First-principles data

a rearranged form of bare C54-TiSi2(001), after adsorbing 3.8 F per nm², 1.57 nm² cell
functional: r2SCAN+rVV10
remark: a rebuilt layer, which a real surface needn't reach
mean QTAIM (Bader) atomic charge in the starting surface, surface Ti subsequently bonded to 1 added F: 1.25 e
mean atoms-in-molecules (AIM) Bader charge after the modification for surface Ti having 1 added F in its coordination shell: 1.54 e
mean bond length before surface modification of the Ti–Si and Ti–Ti backbonds that stay unbroken (surface Ti that binds 1 of the added F atoms): 2.636 Å
modified-surface average length of uncleaved back bonds to silicon and titanium, for surface titanium bound to 1 of the introduced fluorine atoms: 2.771 Å

fluorine-terminated m-ZrO2(-111) with a F surface density of 18.0 nm⁻², reaction Zr(C2H5)3* + F* + C2H6(g) → Zr(C2H5)4* + HF(g) at a top Zr atom (originally bonded to 6 F; already out on the surface, 6.4 Å from its lattice site), in a rebuilt form of the surface, 1.33 nm² cell
functional: RPBE//r2SCAN+rVV10
remark: not checked against measurements; includes a rearrangement of the surface; the surface has many rebuilt forms, and lower ones may exist; the surface is metastable, as it has a lower form
reaction energy of ligand uptake: 3.25 eV

S vacancy with added N near the interface of amorphous HfO2 on monolayer MoS2, 1.5 Å into the monolayer MoS2 from interface 1
functional: HSE06+D3(BJ)
remark: one site in one model
net magnetic moment (spin only) in charge state 0: 1 μB
d(N–Mo), shortest bond of the N atom, q = 0: 1.992 Å
atomic charge of N in the intrinsic atomic orbital basis, charge state 0: -0.60 e
highest Hirshfeld atomic spin density, on N, q = 0: 0.33 μB

rhodium silicide (space group Pnma, orthorhombic), scandium atom occupying a silicon lattice site (Sc_Si)
functional: r2SCAN
remark: not checked against measurements
dissolution energy of Sc with elemental bulk Sc and Si as reference states: 0.86 eV

amorphous oxide with a metal composition of In:Ga:Zn = 1:3:6, Ga atom (with a share of the trapped electrons; neighbours O at 1.89, 1.90 and 2.04 Å; nearest metal Zn at 2.61 Å; 1.52 Å from the defect) at an O vacancy (charge 0; the missing O was bonded to 2 Ga and 2 Zn; nearest metals Ga at 1.5 Å, Zn at 1.6 Å, Zn at 2.3 Å, Ga at 2.7 Å and Ga at 3.5 Å)
functional: LAK ΔSCF on r2SCAN geometries
remark: not checked against measurements; a learned potential made the glass
Ga 2p core-level binding energy shift relative to the Ga average in the defect-free film: -0.12 eV

amorphous HfF4, reaction Hf(NMe2)3* + F* + HNMe2(g) → Hf(NMe2)4* + HF(g) at a top Hf atom (originally bonded to 6 F), 1.39 nm² cell
functional: rev-vdW-DF2//r2SCAN+rVV10
remark: not checked against measurements; a state may be metastable; one site of one small amorphous model
reaction energy of ligand uptake: 1.68 eV

amorphous InZnO_x (In/Zn = 5/1), In atom (neighbours O at 2.05, 2.08, 2.10, 2.12 and 2.17 Å; nearest metal Zn at 3.13 Å; 2.7 Å from the defect) at an O vacancy (charge +2; the missing O was bonded to 4 In; nearest metals In at 2.3 Å, In at 2.7 Å, In at 2.7 Å, In at 2.8 Å and In at 3.4 Å)
functional: r2SCAN ΔSCF
remark: not checked against measurements; a learned potential made the glass; without the cell's charged background, about 0.2 eV higher per unit of positive charge
In 3d core-level binding energy shift relative to the In average in the defect-free film: -0.06 eV

aqueous conversion of [Bi(C2O4)(OH)(H2O)3] (pentagonal pyramidal, singlet, ligand bound by 2 carboxyl O) to [Bi(C2O4)(OH)(H2O)] (seesaw, singlet, ligand bound by 2 carboxyl O), balanced by liquid water; ligand, in any protonation state: oxalate
functional: LC-ωPBE-D3(BJ)/SMD//B3LYP-D4 with no outer waters
remark: not checked against measurements
ΔG⦵ at 25 °C: -10.4 kJ mol⁻¹